Computed values

compound  symmetry  case  functional  result
Ba2IrO4  I4/mmm  +3% uniaxial strain along [100], other dimensions held  DFT-LDA  mean NN distance 2.178 Å; minimum first-shell coordination distance d$_{min}$ of Ir 1.973 Å; distance from iridium to the furthest atom in its first coordination sphere 2.032 Å
LuMnHg$_{2}$  #123  +2% biaxial (100) strain at constant perpendicular cell length  DFT (PBEsol)  mean NN distance 2.954 Å; minimum first-shell coordination distance d$_{min}$ of Mn 2.900 Å; distance from manganese to the furthest atom in its first coordination sphere 2.900 Å